r²SCAN+rVV10 run on monoclinic C14H14CdN4S2 (P2_1/c, No. 14) finished: highest phonon frequency = 3186 cm-1, mean phonon frequency = 1073 cm-1, Debye temperature of the mean phonon frequency = 2059 K, widest phonon gap = 876 cm-1, zero point energy = 199.6 meV/atom, isochoric specific heat at 298 K = 0.874 J/(g K)
DFT (r2SCAN) run on Zr3NbC2N2 (R-3m) finished: resistivity at 300 K (a) = 21 μΩ cm, resistivity at 300 K (c) = 26 μΩ cm